DFT results

| formula | case | theory | remark | result |
|---|---|---|---|---|
| an O vacancy near the interface of amorphous HfO2 on amorphous SiO2 | 2.0 Å into the amorphous HfO2 from interface 1 | TASK | one site in one model; the same calculation in HSE06 missed its lab check | ε(0/-1) − E$_{VBM}$, a-HfO$_{2}$ 4.11 eV |
| O interstitial near the amorphous HfO$_{2}$/amorphous Al$_{2}$O$_{3}$ interface | layer: amorphous HfO$_{2}$, distance from interface 1: 5.8 Å, bonded atoms: 3 Hf + 1 O (charge +2), 4 Hf (charge -2) | HISS | one site in one model; includes a wider rearrangement of the stack; the defect moves or rebonds away from this site; not converged with the cell's size; its depth differs with its charge; the same calculation in HSE06 missed its lab check | ε(0/-2) − E$_{VBM}$, a-HfO$_{2}$ 1.86 eV |